Calculated properties

Q: What does r2SCAN+rVV10//rev-vdW-DF2 give for AlH(CH3)F adsorbed on Al/Ir-terminated IrAl(110) (remark: the same calculation in rev-vdW-DF2 missed its lab check; a bond is so stretched that an adsorbate may be little more than its pieces)?
A: The energy of adsorption (negative = exothermic) is -3.62 eV and the formation energy ΔEf with respect to solid aluminum and gaseous CH4, HF and H2 is -3.79 eV.

Q: What does optB88-vdW//rev-vdW-DF2 give for CO2* on Al/Sc-terminated Al3Sc(111) (remark: the same calculation in rev-vdW-DF2 missed its lab check)?
A: The energy of adsorption (negative = exothermic) is -1.35 eV and the formation energy (gas-phase references: H2O, CH4, H2) is 0.53 eV.

Task: estimate the RPBE result for HCHO over Ir(111) partly covered by a (2×2) O adlayer of one-quarter monolayer in fcc threefold hollows (molecularly adsorbed at 0.98 per nm²) (remark: not checked against measurements; at best metastable, as a reacted form is lower in r2SCAN+rVV10).
Answer: adsorption energy, defined as E(adsorbate/surface) − E(surface) − E(free adsorbate) 0.01 eV

Task: estimate the RPBE-D3//r2SCAN+rVV10 result for 1,3-dimethylimidazol-2-ylidene adsorbed on Si0.5Ge0.5(100)-(2×1), with one H on each dimer atom (molecularly adsorbed at 0.82 per nm²) (remark: not checked against measurements; one random arrangement of the alloy; at best metastable, as a reacted form is lower in r2SCAN+rVV10; a bond of the surface opens).
Answer: adsorption energy, defined as E(adsorbate/surface) − E(surface) − E(free adsorbate) -0.68 eV

Task: estimate the HSE06-D3//r2SCAN+rVV10 result for SiCl4 on unpassivated amorphous Al2O3 (molecularly adsorbed at 0.90 per nm²) (remark: not checked against measurements; one small patch, and a learned potential made the glass; at best metastable, as a reacted form is lower in r2SCAN+rVV10).
Answer: adsorption energy, defined as E(adsorbate/surface) − E(surface) − E(free adsorbate) -0.80 eV

Task: estimate the rev-vdW-DF2//r2SCAN+rVV10 result for HexSH adsorbed on dried amorphous SiO2, with strained, exposed Si and 1.4 free OH per nm² (molecularly adsorbed at 0.69 per nm²) (remark: the same calculation in r2SCAN+rVV10 missed its lab check; one small patch, and a learned potential made the glass; the surface is metastable, as it has a lower form).
Answer: adsorption energy, defined as E(adsorbate/surface) − E(surface) − E(free adsorbate) -1.20 eV

Task: estimate the r2SCAN+rVV10 result for EtSH adsorbed on amorphous Si2N2O with 1.7 NH2, 3.4 OH and 3.4 NH per nm² (molecularly adsorbed at 0.85 per nm²) (remark: not checked against measurements; one small patch, and a learned potential made the glass; the surface is metastable, as it has a lower form).
Answer: adsorption energy, defined as E(adsorbate/surface) − E(surface) − E(free adsorbate) -0.55 eV

Task: estimate the RPA@PBEsol//r2SCAN+rVV10 result for H2S adsorbed on 4H-SiC(0001), with one H on each top Si atom (coverage 1.02 per nm², intact) (remark: not checked against measurements).
Answer: adsorption energy, defined as E(adsorbate/surface) − E(surface) − E(free adsorbate) -0.08 eV

Task: estimate the RPBE//rev-vdW-DF2 result for Ni(CO)4 adsorbed on Ni/Si-terminated NiSi(111) precovered with 5.2 Si per nm² (1.16 nm² cell) (remark: the same calculation in rev-vdW-DF2 missed its lab check on clean surfaces; the surface itself rearranges; an adsorbed state may be short-lived).
Answer: energy of adsorption (negative = exothermic) 1.43 eV and change in adsorbate binding energy from the clean surface (positive = weakened, negative = strengthened) 0.93 eV

Task: estimate the RPBE-D3//r2SCAN+rVV10 result for Hf(OEt)4 adsorbed on Si(100)-(2×1), with one OH and one H on each dimer, and every OH on the same side of the row (molecularly adsorbed at 0.42 per nm²) (remark: not checked against measurements; partly dissociated, with a bond stretched by over 18%; counts from the monomer, though the vapour can be largely dimers; a bond of the surface opens).
Answer: adsorption energy, defined as E(adsorbate/surface) − E(surface) − E(free adsorbate) -1.07 eV

Task: estimate the RPBE//rev-vdW-DF2 result for CH2CHCCH/Mo(110) (remark: the same calculation in rev-vdW-DF2 missed its lab check).
Answer: energy of adsorption (negative = exothermic) -3.61 eV and formation energy relative to CH4(g) and H2(g) 3.51 eV

Task: estimate the r2SCAN+rVV10 result for ZnEt2 adsorbed on Ru(0001), with a quarter layer of O in hcp hollows (2×2) (molecularly adsorbed at 0.57 per nm²) (remark: not checked against measurements; at best metastable, as a reacted form is lower in r2SCAN+rVV10).
Answer: adsorption energy, defined as E(adsorbate/surface) − E(surface) − E(free adsorbate) -1.52 eV

Task: estimate the ωB97M-V//r2SCAN+rVV10 result for AlMe2Cl adsorbed on fluorinated wurtzite ZnO(10-10), with 11.9 F per nm² (coverage 0.75 per nm², intact) (remark: not checked against measurements; counts from the monomer, though the vapour can be largely dimers; the surface is metastable, as it has a lower form; at best metastable, as a reacted form is lower in r2SCAN+rVV10; a bond of the surface opens).
Answer: adsorption energy, defined as E(adsorbate/surface) − E(surface) − E(free adsorbate) -1.99 eV

Task: estimate the HSE06-D3//r2SCAN+rVV10 result for GaMe3 adsorbed on hydroxylated monoclinic HfO2(-111), with 2.3 terminal OH and 2.3 bridging OH per nm² (coverage 0.76 per nm², intact) (remark: not checked against measurements).
Answer: adsorption energy, defined as E(adsorbate/surface) − E(surface) − E(free adsorbate) -1.36 eV

Q: What does r2SCAN+rVV10 give for HCl/hydroxylated anatase TiO2(001), terminal OH density 4.7 nm⁻² (molecularly adsorbed at 0.78 per nm²) (remark: not checked against measurements; the real surface's reconstruction is left out)?
A: The adsorption energy, defined as E(adsorbate/surface) − E(surface) − E(free adsorbate) is -0.53 eV.

Task: estimate the RPBE-D3//r2SCAN+rVV10 result for acetylacetone (enol) adsorbed on bare monoclinic WO3(001) (molecularly adsorbed at 0.92 per nm²).
Answer: adsorption energy, defined as E(adsorbate/surface) − E(surface) − E(free adsorbate) -0.92 eV

Task: estimate the RPBE-D3//r2SCAN+rVV10 result for EtOH adsorbed on AlN(0001), with NH2 on three in four of the top Al atoms and NH3 on the rest (molecularly adsorbed at 1.00 per nm²) (remark: not checked against measurements; the slab has an unscreened polarization field).
Answer: adsorption energy, defined as E(adsorbate/surface) − E(surface) − E(free adsorbate) -0.46 eV

Task: estimate the RPBE-D3//r2SCAN+rVV10 result for SiH2(NHtBu)2 adsorbed on fluorinated β-Ga2O3(010), with 2.9 terminal F and 8.7 bridging F per nm² (molecularly adsorbed at 0.49 per nm²) (remark: not checked against measurements; the surface is metastable, as it has a lower form; at best metastable, as a reacted form is lower in r2SCAN+rVV10; a bond of the surface opens).
Answer: adsorption energy, defined as E(adsorbate/surface) − E(surface) − E(free adsorbate) -1.77 eV

Task: estimate the RPBE//rev-vdW-DF2 result for TaH3Cp2 adsorbed on Si-terminated TaSi2(10-12) (remark: the same calculation in rev-vdW-DF2 missed its lab check).
Answer: energy of adsorption (negative = exothermic) -0.03 eV and formation energy, ΔE_form, using solid Ta, CH4 gas and H2 gas as references 12.29 eV

Task: estimate the RPBE//rev-vdW-DF2 result for C2H6* on N/Ti-terminated TiN(100) (remark: the same calculation in rev-vdW-DF2 missed its lab check).
Answer: energy of adsorption (negative = exothermic) 0.17 eV and formation energy relative to CH4(g) and H2(g) 1.00 eV

Q: What does HSE06-D3//r2SCAN+rVV10 give for ClF3 on NH2/NH-covered amorphous Si3N4 (4.3 and 4.3 per nm², respectively) (molecularly adsorbed at 0.86 per nm²) (remark: not checked against measurements; one small patch, and a learned potential made the glass; the surface is metastable, as it has a lower form; at best metastable, as a reacted form is lower in r2SCAN+rVV10)?
A: The adsorption energy, defined as E(adsorbate/surface) − E(surface) − E(free adsorbate) is -1.20 eV.

Q: What does r2SCAN+rVV10 give for NiCp2 adsorbed on bare cubic TaN(100), distorted (molecularly adsorbed at 0.65 per nm²) (remark: this method missed its lab check; partly dissociated, with a bond stretched by over 18%; the thin slab distorts; the surface is metastable, as it has a lower form)?
A: The adsorption energy, defined as E(adsorbate/surface) − E(surface) − E(free adsorbate) is -2.88 eV.

Task: estimate the optB88-vdW//rev-vdW-DF2 result for RuF3 on Al-precovered (9.3 nm⁻²), Al-terminated RuAl(100) (supercell area of 1.07 nm²) (remark: the same calculation in rev-vdW-DF2 missed its lab check on clean surfaces; a bond is so stretched that an adsorbate may be little more than its pieces; an adsorbed state may be short-lived).
Answer: energy of adsorption (negative = exothermic) -7.56 eV

Q: What does vdW-DF2 give for atomic fluorine adsorbed on the clean (110) facet of W (0.88/nm² coverage) (remark: the same calculation in r2SCAN+rVV10 missed its lab check)?
A: The adsorption energy, defined as E(adsorbate/surface) − E(surface) − E(free adsorbate) is -4.85 eV and the Ead referenced to 0.5 F2 is -3.94 eV.

Task: estimate the r2SCAN+rVV10//rev-vdW-DF2 result for CO on Si-precovered (16.1 nm⁻²), Si-terminated CoSi2(111) (supercell area of 1.12 nm²) (remark: the same calculation in rev-vdW-DF2 missed its lab check on clean surfaces).
Answer: energy of adsorption (negative = exothermic) -0.32 eV and change in adsorbate binding energy from the clean surface (positive = weakened, negative = strengthened) 1.43 eV

Task: estimate the rev-vdW-DF2//r2SCAN+rVV10 result for acetic acid adsorbed on Ge(100)-(2×1), with one Cl on each dimer atom (molecularly adsorbed at 0.78 per nm²) (remark: not checked against measurements).
Answer: adsorption energy, defined as E(adsorbate/surface) − E(surface) − E(free adsorbate) -0.44 eV

Q: What does RPA+rSE@PBEsol//r2SCAN+rVV10 give for HF adsorbed on bare bixbyite In2O3(111) (coverage 0.56 per nm², intact) (remark: not checked against measurements; at best metastable, as a reacted form is lower in r2SCAN+rVV10)?
A: The adsorption energy, defined as E(adsorbate/surface) − E(surface) − E(free adsorbate) is -0.26 eV.

Q: What does optB88-vdW//rev-vdW-DF2 give for RhH(PF3)4 adsorbed on Al/Rh-terminated RhAl(110) precovered with 1.7 CH3CH(CH2)CH3 per nm² (1.77 nm² cell) (remark: the same calculation in rev-vdW-DF2 missed its lab check on clean surfaces)?
A: The energy of adsorption (negative = exothermic) is -1.08 eV and the change in adsorbate binding energy from the clean surface (positive = weakened, negative = strengthened) is -0.30 eV.